Simulation summary

| Compound | Symmetry | Case | Functional | Remark | Result |
|---|---|---|---|---|---|
| Pb4S2SeTe | P-1 | neutral Se vacancy, 32-atom cell | DFT-PBEsol | - | mean radial displacement of the defect's first coordination shell (positive outward) -0.055 Å; largest displacement of a host atom 0.133 Å |
| pyrite-type nickel disulphide | Pa$\bar{3}$, No. 205 | - | DFT-PBEsol | doubtful | minimum atomic pair distance r$_{min}$ 2.098 Å |
| monoclinic WGeSi | C2/m, No. 12 | (001)-oriented surface, 12.1 Å film | DFT-PBEsol | - | mean nearest-neighbour distance 2.592 Å; slab thickness d between the centres of the outermost atoms 10.98 Å; minimum atomic pair distance r$_{min}$ 2.531 Å |
| monoclinic AlInCu$_2$O$_4$ | C2/m, No. 12 | (010)-oriented surface, 7.7 Å film | DFT-PBE | - | calculated lowest direct bandgap 0.273 eV |